Calculated properties

At the r2SCAN+rVV10 level, the α-cristobalite SiO₂(101) surface, reconstructed and NH₂-decorated, after 2.5 NH₂/nm² were exchanged for F (1.63 nm² cell) (remark: from a provisional projection; the surface is metastable, as it has a lower form) shows an arithmetic mean of the F-Si ICOHP over added F atoms bonded to 1 Si of -8.99 eV and an ICOBI bond index of the F–Si bonds, averaged over added F with Si coordination number 1 of 0.67.